Ba2Al2I in P63/mmc | r²SCAN (on a learned potential's structures, which DFT didn't relax again where its forces were small, with any size correction from that potential's own relaxations) | migration barrier for interstitial He along the easiest path 0.42 eV
Y4In2O9 in No. 14 | HSE06 | theoretical band gap 3.75 eV
Mg6Ni in No. 63, (110)-oriented surface, without spin polarization | r²SCAN | surface energy 0.80 J/m2
SiSe2 (silicon(IV) selenide) in No. 14 | rev-vdW-DF2 | net moment 0.00 μB/atom
ordered Hf0.5Ti2.5C2 in No. 12, (100)-oriented surface | r²SCAN | work function 3.55 eV
Hf2AsTe2 in R-3m | r²SCAN+rVV10 | energy of formation -1.06 eV/atom
NdMgHg in No. 189 | r²SCAN | energy of formation -0.48 eV/atom
KAg2Te2 in No. 11 | r²SCAN+rVV10 | density 6.09 g/cm³ | energy above competing phases 33 meV/atom | cohesive energy 2.91 eV/atom | states at Fermi level 0.13 per eV per atom